Task: estimate the HISS result for the (100) surface of Bi2CuO4 [I4/mmm] (5.9 Å film).
Answer: theoretical energy band gap 0.00 eV
Experiment gives bulk Bi2CuO4 (P4/ncc) an optical gap of 1.76 eV (UV-vis absorption edge).

Task: estimate the r2SCAN+rVV10 result for a neutral lanthanum-site vacancy in La2Ni4AuSb3 [P-4m2] (30-atom cell).
Answer: near-Fermi-level density of states (DOS, window half-width ≈ 0.4 eV) 0.609 states/eV per atom

Q: What does r2SCAN give for KH2MnPO5 [Pmn21] (remark: not the ground state; doubtful: two programs disagree under PBEsol)?
A: The conduction-band effective mass is 0.47 m_e.

Q: What does r2SCAN give for ruthenium incorporated on the niobium sublattice in barium metaniobate [Pbam] (1 in 8)?
A: The total magnetization of the cell is 3 Bohr magnetons and the highest spin magnetic moment among all atomic sites is 1.657 Bohr magnetons.

Q: What does rVV10 give for a 2D sheet of AlB7N4P4 [Cm] (1 layer)?
A: The near-Fermi-level density of states (DOS, window half-width ≈ 0.2 eV) is 0.058 states/eV per atom.

Task: estimate the EAM (force field) result for Pt4CoNiCu8 [P2/m].
Answer: incompressibility 150 GPa

Task: estimate the PBEsol result for Ag2CrGaO4 [C2/m].
Answer: highest spin magnetic moment among all atomic sites 2.427 Bohr magnetons

Q: What does optB88-vdW give for the (110) surface of SrSb2 [P21/m] (9.5 Å film)?
A: The near-Fermi-level density of states (DOS, window half-width ≈ 0.2 eV) is 0.498 states/eV per atom.

Q: What does PBEsol give for the (010) surface plane of Ti3VO8 [Immm] (9.7 Å film)?
A: The specific surface energy is 0.78 J m⁻².

Task: estimate the PBEsol result for a neutral interstitial hydrogen atom in Hf6CN2 [P-31m] (27-atom cell, from the pure elements).
Answer: energy of formation -1.18 eV

Task: estimate the PBEsol+DMFT result for antimony incorporated on the magnesium sublattice (site 1 of 2) in ordered MgW0.5Mo0.5O3 [R3] (1 in 8).
Answer: maximum long-time d-shell magnetic moment in the paramagnetic phase 2.592 Bohr magnetons and largest instantaneous d-electron local moment 2.817 Bohr magnetons

Task: estimate the HSE06 result for the (10-10) surface plane of Ba2PdSn6 [P-3m1] (17.8 Å film).
Answer: theoretical energy band gap 0.00 eV

Q: What does MS-B86bl give for germanium incorporated on the silicon sublattice (6-fold site) in BaAu6Si8 [R-3] (1 in 16)?
A: The near-Fermi-level density of states (DOS, window half-width ≈ 0.4 eV) is 0.347 states/eV per atom.

Task: estimate the mBEEF result for In2GaPSb2 [I-4m2] (remark: doubtful: it includes the strain energy of another functional's geometry).
Answer: heat of formation -0.19 eV/atom

Task: estimate the vdW-DF-cx result for Hf2TiSnTe2S6 [Pm].
Answer: theoretical energy band gap 0.00 eV

Task: estimate the PBEsol result for the (101) surface plane of Zr5VRu4 [P4/mmm] (12.7 Å film).
Answer: E_vac − E_F 3.76 eV

Task: estimate the HISS result for the (11-20) surface plane of LuBiO3 [R3c] (5.9 Å film).
Answer: CBM depth below vacuum 1.52 eV

Q: What does rVV10 give for neutral sulfur on the tungsten site (next to 6 Se) in ordered W0.75Mo0.25S0.5Se1.5 [Cm] (24-atom cell) (remark: doubtful)?
A: The total magnetization of the cell is 0.131 Bohr magnetons and the highest spin magnetic moment among all atomic sites is 0.050 Bohr magnetons.

Task: estimate the r2SCAN result for Al substituting for As in BaTaRuAs2 [I-4m2] (1 in 10).
Answer: ΔE_sub 1.84 eV

Task: estimate the r2SCAN result for the (11-20) surface plane of CoCu2Al4 [R-3m] (5.5 Å film).
Answer: near-Fermi-level density of states (DOS, window half-width ≈ 0.2 eV) 0.349 states/eV per atom and highest spin magnetic moment among all atomic sites 1.720 Bohr magnetons

Q: What does PBEsol+SOC give for a neutral oxygen-site vacancy in plutonium(III) oxysulfide [P-3m1] (30-atom cell) (remark: doubtful: the moment doesn't fit the electron count, so bands are partly filled on this k-mesh)?
A: The total magnetization of the cell is 57.48 Bohr magnetons, the highest spin magnetic moment among all atomic sites is 4.749 Bohr magnetons and the largest absolute orbital contribution to an atom's magnetic moment is 2.082 Bohr magnetons.

Task: estimate the HSE06 result for a neutral iridium-site vacancy (4-fold site) in Y2Ir3CoGa4 [P-4m2] (30-atom cell, from the pure elements) (remark: doubtful: it includes the strain energy of another functional's geometry).
Answer: energy of formation 1.54 eV

Task: estimate the GW (G0W0 from PBEsol) result for a sheet of LaTlI [P-3m1] (1 layer).
Answer: theoretical minimum direct band gap 1.899 eV

Q: What does r2SCAN+rVV10 give for a neutral S vacancy (next to 1 Mn and 2 Sn) in Mn2SnS6 [C2/m] (27-atom cell, from the pure elements)?
A: The energy of formation is 1.80 eV.

Task: estimate the PBEsol result for the (010) surface plane of Co3Si [Cmcm] (11.0 Å film).
Answer: near-Fermi-level density of states (DOS, window half-width ≈ 0.2 eV) 1.064 states/eV per atom, spin polarization near E_F -43.74 % and highest spin magnetic moment among all atomic sites 1.758 Bohr magnetons

Q: What does BEEF-vdW give for the (010) surface plane of strontium tellurate [P2/c] (12.1 Å film)?
A: The CBM depth below vacuum is 4.21 eV.

Task: estimate the rVV10 result for barium incorporated on the titanium sublattice in 1T-titanium disulfide (11.1% Ba).
Answer: near-Fermi-level density of states (DOS, window half-width ≈ 0.4 eV) 0.272 states/eV per atom

Q: What does PBEsol give for the (010) surface plane of ZnGaSnSb3 [Imm2] (8.9 Å film) (remark: doubtful: the gap is so narrow that the bands may be crossed or inverted)?
A: The theoretical minimum direct band gap is 0.130 eV.

Task: estimate the r2SCAN result for a neutral Sr interstitial in LiSrCrF6 [P312] (27-atom cell, from the pure elements).
Answer: energy of formation -0.82 eV

Task: estimate the vdW-DF-C09 result for ordered BaCaZn0.75Cd0.25 [Cm].
Answer: near-Fermi-level density of states (DOS, window half-width ≈ 0.4 eV) 0.921 states/eV per atom

Q: What does HSE06 give for Mn2Sn3O8 [C2/m]?
A: The highest spin magnetic moment among all atomic sites is 4.357 Bohr magnetons.

Q: What does r2SCAN+rVV10 give for ordered Cu2NiSi0.5Ge0.5O5 [Cm]?
A: The magnetic moment is 0.44 Bohr magnetons per atom.